Simulation summary

| Formula | Space group | Theory | Result |
|---|---|---|---|
| anti-K2NiF4-type Ca4As2O | - | DFT-r2SCAN | bulk modulus K 62 GPa |
| LaY7N8 | Fm-3m, No. 225 | DFT-r2SCAN | enthalpy of formation -1.9 eV/atom |
| FeRuGe3 | P-4c2, No. 116 | DFT-r2SCAN | cell volume per atom 15 Å3/atom |
| HgSb2O6 | P-31m, No. 162 | r2SCAN+rVV10 | enthalpy of formation -1.3 eV/atom |
| (02-21) PbGe51 surface | R3, No. 146 | DFT-r2SCAN | surface formation energy 0.9 J/m^2 |
| V2MoO7 | P-1, No. 2 | r2SCAN+U | density ρ 4.17 g cm⁻³; energy above the lowest-energy combination of other phases 57 meV per atom; N(E_F) 0.05 per eV per atom |
| benitoite (BaTiSi3O9) | - | DFT-r2SCAN | total magnetic moment per atom 0.0 μ_B/atom |
| Li5Be4Mo8Si12N32 | C2/m | r2SCAN+rVV10 | elastic shear modulus 99 GPa; Young's modulus 243 GPa |
| LiCuP6O16 | P1, No. 1 | DFT-HSE06 | calculated minimum direct energy gap 3.29 eV |
| GaAlS3 | Cmc21, No. 36 | r2SCAN+rVV10 | density ρ 3.28 g cm⁻³; energy above the lowest-energy combination of other phases 5 meV per atom; E_coh per atom 4.24 eV/atom |
| Zn4TcN5 | I-4, No. 82 | DFT-HSE06 | enthalpy of formation 0.1 eV/atom |
| Zr26Ni27Sn26Sb | F-43m, No. 216 | DFT-r2SCAN | elastic shear modulus 75 GPa; Young's modulus 189 GPa |